DFT results

Q: What does r2SCAN give for orthorhombic ZnSiP2 [Pna2_1] (uniaxially strained by -1.5% along [100])?
A: The photon energy at which the absorption coefficient reaches 10 μm⁻¹ is 2.985 eV, the reflectance R at λ = 589 nm is 30.62 %, the 589 nm refractive index is 3.478, the 589 nm extinction coefficient is 0.001, the 193 nm refractive index is 1.806 and the 193 nm extinction coefficient is 2.743.
As measured, unstrained ZnSiP2 (I-42d) has a refractive index of 3.06 (at 900 nm, in the basal plane, 300 K).

Q: What does rev-vdW-DF2 give for monoclinic AlInCl6 [C2] (uniaxially strained by +1.5% along [100], zero transverse strain)?
A: The photon energy at which the absorption coefficient reaches 10 μm⁻¹ is 3.892 eV, the reflectance R at λ = 589 nm is 11.26 %, the 589 nm refractive index is 2.010, the 589 nm extinction coefficient is 0.000, the 193 nm refractive index is 2.225 and the 193 nm extinction coefficient is 0.411.

Q: What does PBEsol give for CdHg3Zn3S7 [R3m]?
A: The photon energy at which the absorption coefficient reaches 10 μm⁻¹ is 2.185 eV, the reflectance R at λ = 589 nm is 25.24 %, the 589 nm refractive index is 2.948, the 589 nm extinction coefficient is 0.432, the 193 nm refractive index is 1.995 and the 193 nm extinction coefficient is 1.796.

Task: estimate the HSE06 result for orthorhombic CdAu2SiSe4 [Pmn2_1].
Answer: photon energy at which the absorption coefficient reaches 10 μm⁻¹ 3.009 eV, reflectance R at λ = 589 nm 25.52 %, 589 nm refractive index 3.041, 589 nm extinction coefficient 0.014, 193 nm refractive index 2.069 and 193 nm extinction coefficient 1.825